Calculated properties

At the HSE06 level, C at an interstitial site near the interface between (11̄00)-oriented 4H-SiC and its SiO₂ overlayer (interface 2, 0.6 Å into a-SiO₂, charge +2: bonded to 1 O + 1 Si, charge -2: bonded to 3 Si) (remark: one site in one model; shallow levels aren't counted; includes a wider rearrangement of the stack) shows a stable charge state at the VBM of 4H-SiC of 1 e and a thermodynamically stable charge state with the Fermi level at the 4H-SiC CBM of -1 e.